{"formula": "B11 TiAg", "sg": "P4/nmm", "case": "Sc substituting for Ti, 1 in 16", "xc": "optB88-vdW", "remark": "doubtful: it includes the strain energy of another functional's geometry", "ΔE_sub [eV]": -0.02}
{"formula": "MgAu5Ag2", "sg": "C2/m", "case": "Cd_Mg, on 1 of 4 sublattice sites", "xc": "PET-OMAD-S (machine-learned potential)", "ΔE_sub [eV]": 1.13}
{"formula": "MgAu2Ga", "sg": "P6_3/mmc", "case": "In_Ga, on 1 of 8 sublattice sites", "xc": "optB86b-vdW", "remark": "doubtful: it includes the strain energy of another functional's geometry", "ΔE_sub [eV]": 0.28}
{"formula": "Pd6SnBi2", "sg": "Cm", "case": "Al substituting for Sn, 1 in 4", "xc": "optB88-vdW", "remark": "doubtful: it includes the strain energy of another functional's geometry", "ΔE_sub [eV]": -1.01}